## AlN(10-10), with one NH2 on each top Al and one H on each top N, Cl atom (in Cl3Si; bonded to Si; Cl-Si 2.09 Å; one of 2 alike) of the adsorbed product of the step N-H* + SiCl4 → N-SiCl3* + HCl, coverage 1.08 per nm²
HSE06 ΔSCF on r2SCAN+rVV10 geometries results
remark: not checked against measurements; the product may have lower forms
Cl 2p3/2 binding energy shift relative to Cl bonded to Si in gas-phase SiCl4: -3.61 eV

## clean monoclinic HfO2(-111) surface, Cl atom (in Cl3Ti; bonded to Ti) of the adsorbed product of the step TiCl3* → TiCl2* + Cl* (earlier: TiCl4 dissociates at its bond to Cl), at a coverage of 0.76/nm²
r2SCAN ΔSCF on r2SCAN+rVV10 geometries results
remark: not checked against measurements; the product may have lower forms
Cl 2p3/2 binding energy shift relative to Cl bonded to Ti in gas-phase TiCl4: -2.04 eV
initial-state contribution to the Cl 2p3/2 core-level shift relative to Cl bonded to Ti in gas-phase TiCl4: -0.97 eV
final-state contribution to the Cl 2p3/2 core-level shift relative to Cl bonded to Ti in gas-phase TiCl4: -1.07 eV

## adsorbate-free Ir (111) facet, Cl atom (in a molecule with no bond to the surface; bonded to Si; one of 6 alike) of intact adsorbed Si2Cl6, at a coverage of 0.98/nm²
r2SCAN ΔSCF on r2SCAN+rVV10 geometries results
remark: not checked against measurements; at best metastable, as a reacted form is lower
Cl 2p3/2 binding energy shift relative to Cl bonded to Si in gas-phase Si2Cl6 (work function of the adsorbate-free surface added): -1.08 eV
Cl 2p3/2 BE shift, initial-state part (adsorbate-free surface WF added, reference: Cl bonded to Si in gas-phase Si2Cl6): 0.53 eV
Cl 2p3/2 BE shift due to final-state effects, referenced to Cl bound to Si in Si2Cl6 vapor (WF of the adsorbate-free surface added to the BE): -1.61 eV

## (101) surface of α-cristobalite SiO2 with NH2 at a coverage of 4.9 nm⁻², Cl atom (in AlCl2; bonded to Al; one of 2 alike) of the adsorbed product of the step N-H* + AlCl3 → N-AlCl2* + HCl, at a coverage of 0.61/nm²
HSE06 ΔSCF on r2SCAN+rVV10 geometries results
remark: not checked against measurements; one of several forms of this termination; the surface is metastable, as it has a lower form; the product may have lower forms
Cl 2p3/2 binding energy shift relative to Cl bonded to Al in gas-phase AlCl3: -3.08 eV

## (0001) face of beta-Si3N4 bearing 6.0 NH2 and 6.0 NH species per square nanometre, Cl atom (in BClH3N2; bonded to B; accepting an H bond from N) of the adsorbed product of the step N-BCl2* + N2H4 → N-BCl(NHNH2)* + HCl (earlier: BCl3 binds at N-H and loses Cl as HCl), at a coverage of 0.67/nm²
HSE06 ΔSCF on r2SCAN+rVV10 geometries results
remark: not checked against measurements; the product may have lower forms
Cl 2p3/2 binding energy shift relative to Cl bonded to B in gas-phase BCl3: -3.02 eV